Computed values

La2PtNiZn4 (Amm2) by HISS → density of electronic states g(E) within roughly 0.4 eV on either side of the Fermi level 0.344 states/eV per atom
ScVAu4 (P4/mmm), nickel incorporated on the gold sublattice (next to 5 Au, 4 Sc and 1 V), 1-in-16 replacement by PET-OMat-S (machine-learned potential) → substitution energy 0.5 eV
Li2InAlSe4 (I-42m), neutral antisite aluminum on the lithium sublattice, 40-atom supercell by r2SCAN meta-GGA → mean outward displacement of first-shell atoms from the defect site -0.120 Å, largest atomic shift in the host crystal 0.175 Å
SrRhGe3 (I4mm), (100) surface, 6.6 Å film by HISS → calculated energy band gap 0.0 eV
CrWMn2Rh12 (I4/mmm) by PET-OMat-S (machine-learned potential) → GH 133.2 GPa, Hill-averaged Young's modulus 333.9 GPa, highest zone-center phonon frequency of the computed cell 240.0 cm^-1, energy of mixing ΔE_mix (reference states: CrMnRh6 and WMnRh6, both in space group P4/mmm) -3.061 meV per atom, ν_VRH 0.253, vL (polycrystal) 5.840 km s⁻¹
TiPt4S3Se7 (P3m1), arsenic incorporated on the sulfur sublattice (site 1 of 3), 1-in-9 replacement by HSEsol → density of electronic states g(E) within roughly 0.4 eV on either side of the Fermi level 0.095 states/eV per atom
CaMgLa2 (P4mm), neutral antisite calcium on the magnesium sublattice, 32-atom supercell by DFT (PBEsol) → density of electronic states g(E) within roughly 0.4 eV on either side of the Fermi level 1.196 states/eV per atom
Ni6AuAg3In2 (P3m1) by HSE06 hybrid DFT → heat of formation 0.2 eV/atom
SrIr4In6 (I-42m) by r2SCAN meta-GGA → heat of formation -0.3 eV/atom
K2MnI5 (I4mm), (100) surface, 12.5 Å film by HISS → calculated energy band gap 0.7 eV
CoAsS (P213), Se substituting for As, 1 in 8 by AM05+U → calculated max. energy gap near EF 0.725 eV, calculated occupied-unoccupied gap 0.000 eV [measured: undoped CoAsS (cobaltite, Pca21): band gap 0.6 eV (298 K)]
CaBiO3 (P21/c) by TM → calculated energy band gap 1.1 eV